Computed values

PtSiTa in Pnma | r2SCAN meta-GGA | calculated band gap: 0.00 eV